formula	case	functional	remark	result
a Si dangling bond (backed by three O) near the interface of SiO2 on Si(001) (model 2)	2.6 Å into the amorphous SiO2 from interface 1, total charge 0, reaction: Si-H + H2O → Si-OH + H2	r²SCAN	one path at one site in one model; not checked against measurements	energy of the reaction's starting structure, taking the isolated uncharged passivated site plus H₂O in vacuum as zero -0.28 eV; energy of the activated complex (ref. charge-neutral passivated site alone and free H₂O) 1.52 eV
Si dangling bond (three O back bonds) near the interface of SiO₂ with the polar faces of 4H-SiC	4.6 Å into the amorphous SiO2 from interface 1, the Si face, (0001), of 4H-SiC against SiO2, total charge 0, reaction: Si-F + H2O → Si-OH + HF	r²SCAN	one path at one site in one model; not checked against measurements	energy of the reaction's starting structure, taking the isolated uncharged passivated site plus H₂O in vacuum as zero -0.27 eV; relative energy of the final state (zero = neutral passivated site alone + H₂O gas) 0.15 eV
near-interface trivalent germanium (two Ge back bonds, one O back bond), GeO₂ on Ge(001)	0.9 Å into the Ge from interface 1, total charge 0, reaction: Ge-H + H2O → Ge-OH + H2	HSE06	one path at one site in one model; an end point may not be fully relaxed; the path dips below its start; not checked against measurements	energy of the reaction's starting structure, taking the isolated uncharged passivated site plus H₂O in vacuum as zero 0.49 eV
threefold-coordinated Si with a dangling bond and three Si neighbours near the interface of SiO₂ with Si₀.₇₅Ge₀.₂₅(001) pseudomorphically strained to Si	0.8 Å into the Si0.75Ge0.25 from interface 2, total charge 0, reaction: Si-H + H2O → Si-OH + H2	r²SCAN+rVV10	one path at one site in one model; not checked against measurements	energy of the reaction's starting structure, taking the isolated uncharged passivated site plus H₂O in vacuum as zero 0.03 eV; energy of the activated complex (ref. charge-neutral passivated site alone and free H₂O) 1.25 eV; relative energy of the final state (zero = neutral passivated site alone + H₂O gas) -0.16 eV
Si• with Ge, O and Si back bonds near the interface of HfO₂/SiO₂ on Si₀.₇₅Ge₀.₂₅(001) coherently strained to Si	0.6 Å into the Si0.75Ge0.25 from interface 1, the upper (001) face of Si0.75Ge0.25 against SiO2, total charge 0, reaction: among the atoms of Si-Cl + H2O, a step that breaks Si-Cl and O-H and forms Si-O, Hf-Cl and O-H	r²SCAN	one path at one site in one model; not checked against measurements	energy of the reaction's starting structure, taking the isolated uncharged passivated site plus H₂O in vacuum as zero 0.10 eV; relative energy of the final state (zero = neutral passivated site alone + H₂O gas) -1.93 eV